| Crystal | Space group | System | Functional | Remark | Result |
|---|---|---|---|---|---|
| Zr2Nb2BiSb | Cmcm, orthorhombic | - | WC | - | near-Fermi-level density of states (DOS, window half-width ≈ 0.4 eV) 0.573 states/eV per atom |
| ScAgGa | P31m | neutral H interstitial, 27-atom cell | HSE12s | - | near-Fermi-level density of states (DOS, window half-width ≈ 0.4 eV) 0.341 states/eV per atom |
| ScInTe2 | R3m, rhombohedral | - | r2SCAN | doubtful: the average over energy may be far from the value at the Fermi level itself, and can even change the other way | near-Fermi-level density of states (DOS, window half-width ≈ 0.4 eV) 0.219 states/eV per atom |
| MgScPt4Si2 | Amm2, orthorhombic | - | PBEsol | - | near-Fermi-level density of states (DOS, window half-width ≈ 0.4 eV) 0.298 states/eV per atom |
| Hf2Nb2TiC5 | R3m, rhombohedral | Ag substituting for Ti (Ag_Ti), 1 in 4 | vdW-DF2 | - | near-Fermi-level density of states (DOS, window half-width ≈ 0.4 eV) 0.350 states/eV per atom |
| Ta7Mo | P-1, triclinic | - | HSE06 | - | near-Fermi-level density of states (DOS, window half-width ≈ 0.4 eV) 0.981 states/eV per atom |
| Zr5NbCN5 | P4/mmm, tetragonal | Ta substituting for Nb (Ta_Nb), 1 in 4 | BEEF-vdW | - | near-Fermi-level density of states (DOS, window half-width ≈ 0.4 eV) 0.303 states/eV per atom |
| ScZr2Al | P4/mmm, tetragonal | - | r2SCAN+SOC | - | near-Fermi-level density of states (DOS, window half-width ≈ 0.4 eV) 0.956 states/eV per atom |
| Ta2W3Mo4 | P-3m1 | Hf substituting for Mo (next to 1 Mo, 3 Ta and 4 W), 1 in 16 | PBEsol | - | near-Fermi-level density of states (DOS, window half-width ≈ 0.4 eV) 0.456 states/eV per atom |
| Mo5RuIrAl | Pmm2, orthorhombic | neutral Ir-on-Ru antisite defect (Ir_Ru), 32-atom cell | r2SCAN | - | near-Fermi-level density of states (DOS, window half-width ≈ 0.4 eV) 0.583 states/eV per atom |
| RuCl2Br | Cc | neutral Ru vacancy, 32-atom cell | MVS | - | near-Fermi-level density of states (DOS, window half-width ≈ 0.4 eV) 0.771 states/eV per atom |
| Au7AgSn2Sb2 | C2/m, monoclinic | neutral missing Au atom (v_Au) (12-fold site), 24-atom cell | r2SCAN | - | near-Fermi-level density of states (DOS, window half-width ≈ 0.4 eV) 0.394 states/eV per atom |
| HfRu3C | Pm-3m, cubic | - | PBEsol | - | near-Fermi-level density of states (DOS, window half-width ≈ 0.4 eV) 0.320 states/eV per atom |
| SrAu10Zn2 | P-1, triclinic | neutral interstitial Zn (Zn_i), 26-atom cell | r2SCAN+D3(BJ)-ATM+SOC | - | near-Fermi-level density of states (DOS, window half-width ≈ 0.4 eV) 0.282 states/eV per atom |
| TaSiC2 | Cm, monoclinic | - | optB88-vdW | - | near-Fermi-level density of states (DOS, window half-width ≈ 0.4 eV) 0.321 states/eV per atom |
| Cr4SnSe8 | F-43m, cubic | - | HSE06 | - | near-Fermi-level density of states (DOS, window half-width ≈ 0.4 eV) 0.175 states/eV per atom; DOS spin polarization near E_F 65.52 %; highest spin magnetic moment among all atomic sites 3.094 μ_B |
| Cu2Ni5 | C2/m, monoclinic | - | PBEsol | doubtful: two programs disagree under PBEsol | near-Fermi-level density of states (DOS, window half-width ≈ 0.4 eV) 1.410 states/eV per atom |
| AgIn6Au5Sn3 | P1, triclinic | Ga substituting for In (Ga_In) (site 1 of 6), 1 in 12 | r2SCAN | - | near-Fermi-level density of states (DOS, window half-width ≈ 0.4 eV) 0.321 states/eV per atom |
| V2GaC MAX phase | - | Ag substituting for Ga (Ag_Ga), 1 in 8 | r2SCAN+SOC | - | near-Fermi-level density of states (DOS, window half-width ≈ 0.4 eV) 0.571 states/eV per atom |
| Ti3Pd5 | P4/mmm, tetragonal | - | LAK | - | near-Fermi-level density of states (DOS, window half-width ≈ 0.4 eV) 0.667 states/eV per atom |
| HfTaTi2Se8 | Cm, monoclinic | - | rVV10 | - | near-Fermi-level density of states (DOS, window half-width ≈ 0.4 eV) 0.436 states/eV per atom |
| ZrCo4Au | F-43m, cubic | Al substituting for Co (Al_Co), 1 in 16 | r2SCAN | - | near-Fermi-level density of states (DOS, window half-width ≈ 0.4 eV) 0.871 states/eV per atom; DOS spin polarization near E_F -51.64 %; highest spin magnetic moment among all atomic sites 1.849 μ_B |
| CrPt9Ga2 | P4/mmm | Si substituting for Ga, 1 in 8 | PBEsol | - | near-Fermi-level density of states (DOS, window half-width ≈ 0.4 eV) 0.774 states/eV per atom; DOS spin polarization near E_F 35.08 %; total spin moment m_s of the cell 8.901 μ_B; highest spin magnetic moment among all atomic sites 2.537 μ_B |
| IrRh5Pt4 | P4/mmm, tetragonal | Ag substituting for Rh (Ag_Rh) (site 2 of 3), 20% Ag | BEEF-vdW | - | near-Fermi-level density of states (DOS, window half-width ≈ 0.4 eV) 1.410 states/eV per atom |
| Pd2Si | P31m, trigonal | Ga substituting for Si (Ga_Si) (site 2 of 2), 1 in 9 | r2SCAN+SOC | - | near-Fermi-level density of states (DOS, window half-width ≈ 0.4 eV) 0.246 states/eV per atom |
| Ti13Nb3 | Amm2, orthorhombic | - | HISS | - | near-Fermi-level density of states (DOS, window half-width ≈ 0.4 eV) 0.693 states/eV per atom |
| Rh2PtAl | I-4m2, tetragonal | neutral missing Rh atom (v_Rh) (site 2 of 2), 32-atom cell | HSE06 | - | near-Fermi-level density of states (DOS, window half-width ≈ 0.4 eV) 0.588 states/eV per atom |
| TaRuRh2 | Cmcm, orthorhombic | - | r2SCAN | - | near-Fermi-level density of states (DOS, window half-width ≈ 0.4 eV) 0.760 states/eV per atom; energy relative to the composition-weighted average of TaRh3 and TaRu3 in their P63/mmc forms -11.79 meV per atom |
| ScMo5 | Cmmm | neutral Sc-on-Mo antisite (next to 6 Mo and 2 Sc), 36-atom cell | mBEEF | - | near-Fermi-level density of states (DOS, window half-width ≈ 0.4 eV) 0.691 states/eV per atom |
| Sc3Se | P1, triclinic | - | HSE12 | - | near-Fermi-level density of states (DOS, window half-width ≈ 0.4 eV) 0.731 states/eV per atom |
| La2BiO2 | I4/mmm, tetragonal | - | r2SCAN+SOC | - | near-Fermi-level density of states (DOS, window half-width ≈ 0.4 eV) 0.169 states/eV per atom |
| FeTa2S6 | C2/m, monoclinic | - | LDA | - | near-Fermi-level density of states (DOS, window half-width ≈ 0.4 eV) 0.448 states/eV per atom; DOS spin polarization near E_F -61.55 %; highest spin magnetic moment among all atomic sites 2.168 μ_B |